Computed values

Q: What does DD-RSH-CAM give for Au on Ga's site in beta-Ga2O3 (space group C2/m) (on the 4i site with 6 O neighbours at a mean 2.00 Å)?
A: The highest stable charge is 2 e and the lowest stable charge is -2 e.

Q: What does scalar-relativistic LDA give for a single gas-phase pair of neutral Y and Mo atoms (lowest potential curve found, separated-atom asymptote set to zero) (remark: not checked against measurements)?
A: The interaction energy (1.3 Å apart) is 42.99 eV, the interaction energy (1.4 Å apart) is 24.88 eV, the interaction energy (1.5 Å apart) is 13.37 eV, the interaction energy (1.6 Å apart) is 6.193 eV, the interaction energy (1.8 Å apart) is -0.615 eV and the interaction energy (2 Å apart) is -2.952 eV.

Q: What does HSE06 ΔSCF on r²SCAN geometries give for an In atom (neighbours O at 2.09, 2.14, 2.22, 2.22, 2.26 and 2.27 Å; nearest metal In at 3.26 Å) in amorphous indium gallium oxide with an atomic In:Ga ratio of 1:1 (pristine structure from quench run 3) (remark: not checked against measurements; a learned potential made the glass)?
A: The core-level In 3d binding-energy shift (relative to its element's mean in the defect-free film) is -0.21 eV.

Q: What does ωB97X-D3(BJ) give for the gas-phase ligand exchange Si(CH3)3(N(CH3)2) + Si2H6 → SiH(CH3)3 + CH3N(CH3)SiH2SiH3?
A: The reaction entropy at 298 K and 1 bar is 14.1 J/(mol K) and the zero-point contribution to the reaction enthalpy is 2.5 kJ/mol.